Crystal  System  Functional  Remark  Result
H-covered Ge(111) with one adatom bound to each topmost Ge  etch step (*Ge)GeHCl2 + HF(g) + H2O(g) → *GeH + GeHCl2F(g) + H2O(g) (HF breaking the last Ge-Ge back bond, with H2O as the proton's relay), 1.25 nm² surface cell  HSE06-D3(BJ)//r2SCAN+rVV10  not checked against measurements  co-adsorption energy of the two reactant molecules (negative if bound) -0.80 eV; relative energy of the separated products (separated reactants = 0) 0.52 eV; reaction energy from separated reactants to adsorbed products -0.06 eV; ΔE for desorbing both volatile reaction products 0.59 eV
unbroken Si-O bond near the interface of monoclinic HfO₂(001) on top of amorphous SiO₂  0.6 Å into the amorphous SiO2 from interface 1, total charge 0, reaction: Si-O + NH3 → Si-NH2 + H-O  RPBE  one path at one site in one model; the bonds that change differ from those named; not checked against measurements  energy of the final state relative to the initial state 0.30 eV